Calculated properties

crystal, symmetry, case, functional, remark, formation energy [eV]
LiAg3I4, I-42m, "neutral Li interstitial, 32-atom cell, from the pure elements", r2SCAN+D3(BJ)-ATM+SOC, doubtful: it includes the strain energy of another functional's geometry, 0.51
tetragonal YAu2GaAl, "P4/nmm, #129", "neutral Al vacancy defect (Vac_Al), supercell size: 30 atoms, reference: pure elements", r²SCAN, -, 2.15
ScRh3C, Pm-3m, "neutral B interstitial, 35-atom cell, from the pure elements", GGA-PBEsol, -, 1.82
BaGeAs2O8, C2/m, "neutral Ge-on-As antisite, 36-atom cell, from the pure elements", r²SCAN, doubtful: two programs disagree under PBEsol, 1.19
Ti4RhBi2, C2/c, "neutral Ti vacancy, 28-atom cell, from the pure elements", r²SCAN, -, 1.73
monoclinic Ge4Si11C, "Cm, #8", "neutral Ge vacancy defect (Vac_Ge) (site 2 of 4), supercell size: 32 atoms, reference: pure elements", r2SCAN+SOC, doubtful: it includes the strain energy of another functional's geometry, 2.98
orthorhombic La5SnGe2, "Fmmm, #69", "neutral Sn vacancy defect (Vac_Sn), supercell size: 32 atoms, reference: pure elements", r²SCAN, -, 3.52
Ca3Ga3Si, P-1, "neutral Ga vacancy (next to 2 Ga), 28-atom cell, from the pure elements", r²SCAN, -, 1.52
tetragonal Pt5SnP, "P4/mmm, #123", "neutral Sn vacancy defect (Vac_Sn), supercell size: 28 atoms, reference: pure elements", rev-vdW-DF2, doubtful: it includes the strain energy of another functional's geometry, 0.82
CsCaP, P4/nmm, "neutral P interstitial, 48-atom cell, from the pure elements", AM05, doubtful: it includes the strain energy of another functional's geometry, 0.66
orthorhombic Ga8AsSb7, "Amm2, #38", "neutral As antisite on the Sb site (As_Sb) (site 3 of 4), supercell size: 32 atoms, reference: pure elements", r2SCAN+rVV10, -, -0.31
Rh2Pd7, P-31m, "neutral Rh vacancy, 27-atom cell, Pd-rich", PET-OMAD-S (machine-learned potential), -, 1.69
orthorhombic Mg3ZnO4, "Imm2, #44", "neutral Zn vacancy defect (Vac_Zn), supercell size: 32 atoms, reference: pure elements", vdW-DF2, doubtful: it includes the strain energy of another functional's geometry, 4.77
orthorhombic In3As2Sb, "Pmm2, #25", "neutral Sb antisite on the In site (Sb_In) (site 3 of 4), supercell size: 24 atoms, reference: pure elements", r²SCAN, doubtful, 1.88
Ba2Pt6BSb, R-3m, "neutral Ba interstitial, 30-atom cell, from the pure elements", GGA-PBEsol, -, 0.98
orthorhombic Na2HgBr4, "Cmmm, #65", "neutral Na vacancy defect (Vac_Na), supercell size: 28 atoms, reference: pure elements", PET-OMat-S (machine-learned potential), -, 3.58